r2SCAN+U shifted to the HSE06 gap run on LaMo₄O₁₄Y₃ (P1̄, no. 2) finished: refractive index at 589 nm in a direction 46° from the b axis = 2.27, refractive index at 589 nm for light polarized at 38° to a = 2.28, index of refraction at 589 nm for light polarized 15° from the c-axis = 2.41
r2SCAN shifted to the HSE06 gap run on AlLu₃O₆ (Cmc2₁, no. 36) finished: n_a(589 nm) = 1.94, real part of the refractive index for E ∥ b at 589 nm = 1.92, refractive index along the c axis at 589 nm = 1.94
r2SCAN+rVV10 shifted to the HSE06 gap run on Br₆GeSmTl (P312, no. 149) finished: ordinary-ray index of refraction at a wavelength of 589 nm = 2.18, refractive index along the c axis at 589 nm = 2.14
r2SCAN+U shifted to the HSE06 gap run on K2FeO4 (Pnma) finished: n_a(589 nm) = 2.00, real part of the refractive index for E ∥ b at 589 nm = 1.98, refractive index along the c axis at 589 nm = 1.97
r2SCAN shifted to the HSE06 gap run on BaN₆Ti₄ (Cmcm, no. 63) finished: n_a(589 nm) = 4.01, real part of the refractive index for E ∥ b at 589 nm = 3.72, refractive index along the c axis at 589 nm = 4.22
r2SCAN+rVV10 shifted to the HSE06 gap run on BaSnSiSe4 (P21/m) finished: index of refraction at 589 nm for light polarized 25° from the c-axis = 2.90, real part of the refractive index for E ∥ b at 589 nm = 2.93, refractive index at 589 nm for light polarized at 44° to a = 2.97
r2SCAN shifted to the HSE06 gap run on CaHf₇O₁₅ (P1, no. 1) finished: refractive index at 589 nm in a direction 34° from the b axis = 2.08, refractive index at 589 nm for light polarized at 39° to a = 2.08, index of refraction at 589 nm for light polarized 19° from the c-axis = 2.10
r2SCAN shifted to the HSE06 gap run on N₂OZr₂ (P1, no. 1) finished: index of refraction at 589 nm for light polarized 24° from the c-axis = 2.69, refractive index at 589 nm for light polarized at 6° to a = 2.70, refractive index at 589 nm in a direction 42° from the b axis = 2.70
r2SCAN shifted to the HSE06 gap run on Na2FeGeS4 (I-4) finished: ordinary-ray index of refraction at a wavelength of 589 nm = 2.24, refractive index along the c axis at 589 nm = 2.17
r2SCAN+U shifted to the HSE06 gap run on CoO₈S₂ (P1, no. 1) finished: refractive index at 589 nm in a direction 18° from the b axis = 1.83, refractive index at 589 nm for light polarized at 64° to a = 2.02, refractive index at 589 nm for light polarized at 36° to a = 2.82
r2SCAN shifted to the HSE06 gap run on Hf2ZrPd4Sb4 (I-42m) finished: ordinary-ray index of refraction at a wavelength of 589 nm = 5.15, refractive index along the c axis at 589 nm = 5.33
r2SCAN shifted to the HSE06 gap run on Li₈S₆Sb (R3̄, no. 148) finished: ordinary-ray index of refraction at a wavelength of 589 nm = 2.55, refractive index along the c axis at 589 nm = 2.51
r2SCAN shifted to the HSE06 gap run on BaO₇Sr₂Ti₂ (I4/mmm, no. 139) finished: ordinary-ray index of refraction at a wavelength of 589 nm = 2.21, refractive index along the c axis at 589 nm = 2.24
r2SCAN+rVV10 shifted to the HSE06 gap run on LiSe₄Tl₂U (P2/m, no. 10) finished: refractive index at 589 nm for light polarized at 37° to a = 3.08, real part of the refractive index for E ∥ b at 589 nm = 3.27, index of refraction at 589 nm for light polarized 20° from the c-axis = 3.60
r2SCAN shifted to the HSE06 gap run on ordered Sn₀.₂₅Ge₀.₂₅Si₀.₅ (I4̄2d, no. 122) finished: ordinary-ray index of refraction at a wavelength of 589 nm = 4.63, refractive index along the c axis at 589 nm = 4.62
r2SCAN+U+rVV10 shifted to the HSE06 gap run on CsRbCo2Cl8 (P-1) finished: refractive index at 589 nm in a direction 46° from the b axis = 1.87, index of refraction at 589 nm for light polarized 36° from the c-axis = 1.90, refractive index at 589 nm for light polarized at 21° to a = 1.91
r2SCAN shifted to the HSE06 gap run on AmGaO₆Te (P3̄1c, no. 163) finished: ordinary-ray index of refraction at a wavelength of 589 nm = 1.91, refractive index along the c axis at 589 nm = 1.93
r2SCAN+U shifted to the HSE06 gap run on MnO₆Sr₂Ta (P2₁/c, no. 14) finished: RI at 589 nm (close to the ab-plane normal) = 2.03, refractive index at 589 nm in a direction 6° from the b axis = 2.18, refractive index at 589 nm for light polarized at 8° to a = 2.18
r2SCAN+rVV10 shifted to the HSE06 gap run on C₄H₄ClN₃ (P2₁/c, no. 14) finished: RI at 589 nm (almost normal to the bc plane) = 1.66, index of refraction at 589 nm for light polarized 7° from the c-axis = 1.96, real part of the refractive index for E ∥ b at 589 nm = 2.10
r2SCAN+rVV10 shifted to the HSE06 gap run on Al₂BePo₄ (I4̄, no. 82) finished: ordinary-ray index of refraction at a wavelength of 589 nm = 3.54, refractive index along the c axis at 589 nm = 3.55
r2SCAN shifted to the HSE06 gap run on HIO₆Sr₂ (P1, no. 1) finished: index of refraction at 589 nm for light polarized 34° from the c-axis = 1.80, refractive index at 589 nm in a direction 33° from the b axis = 1.82, refractive index at 589 nm for light polarized at 42° to a = 1.84
r2SCAN shifted to the HSE06 gap run on BiCs₃F₇ (Cm, no. 8) finished: refractive index at 589 nm for light polarized at 14° to a = 1.56, index of refraction at 589 nm for light polarized 55° from the c-axis = 1.58, real part of the refractive index for E ∥ b at 589 nm = 1.59
r2SCAN+rVV10 shifted to the HSE06 gap run on PdN2F3 (C2/m) finished: refractive index at 589 nm for light polarized at 19° to a = 1.76, index of refraction at 589 nm for light polarized 44° from the c-axis = 1.86, real part of the refractive index for E ∥ b at 589 nm = 3.42
r2SCAN+rVV10 shifted to the HSE06 gap run on P₂SbSe₆Tl (P2₁, no. 4) finished: real part of the refractive index for E ∥ b at 589 nm = 3.37, refractive index at 589 nm for light polarized at 7° to a = 3.48, RI at 589 nm (close to the ab-plane normal) = 3.81